Computed values

The Fe-H pair (Fe(i)–H(i)) in diamond cubic Si (space group Fd-3m, No. 227) (charge +1, spin 1, about Cs symmetry, nucleus: Si with 1 H at 1.64 Å, 4 Si at 2.36 to 2.55 Å and 1 Fe at 2.44 Å, 2.44 Å from the atom with the most spin) was studied in DD-PBE0 on HSE06 geometries (remark: the isotropic part lacks core polarization), where its isotropic HFCC of ²⁹Si equals 19.2 MHz and its ²⁹Si anisotropic hyperfine parameter b (with A∥ = a + 2b) equals -2.25 MHz.

P on Si's site next to a vacancy of Si in alpha-quartz SiO2 (space group P3221) (charge 0, spin 1/2, about C1 symmetry, nucleus: Si with 4 O at 1.61 to 1.62 Å, 3.11 Å from the atom with the most spin) was studied in HSE06 (remark: the isotropic part lacks core polarization), where its isotropic HFCC of ²⁹Si equals 0.06 MHz and its ²⁹Si anisotropic hyperfine parameter b (with A∥ = a + 2b) equals -0.42 MHz.

A carbon divacancy (V(C)–V(C)) in 4H-SiC (space group P63mc, No. 186) (4H polytype, charge -1, spin 1/2, on the quasi-cubic site of C and the quasi-cubic site of C, about C1 symmetry, nucleus: Si with 2 C at 2.14 to 2.16 Å and 3 Si at 2.33 to 2.45 Å, 3.91 Å from the atom with the most spin) was studied in HSE06 (remark: the isotropic part lacks core polarization), where its isotropic HFCC of ²⁹Si equals -68.1 MHz and its ²⁹Si anisotropic hyperfine parameter b (with A∥ = a + 2b) equals -1.14 MHz.

Within r²SCAN on HSE06 geometries, the H-O pair (H(i)–O(i)) in β-Si3N4 (space group P63/m, No. 176) (charge 0, spin 1/2, about C1 symmetry, nucleus: Si with 4 N at 1.73 to 1.74 Å, 2.96 Å from the atom with the most spin) (remark: this charge is never the stable one; the isotropic part lacks core polarization) is found to have an isotropic HFCC of ²⁹Si of -2.15 MHz and a ²⁹Si anisotropic hyperfine parameter b (with A∥ = a + 2b) of -0.47 MHz.